Cs₂NaCoCl₆ in Fm3̄m, No. 225 by r2SCAN+rVV10 -> total magnetic moment per atom 0.00 μB per atom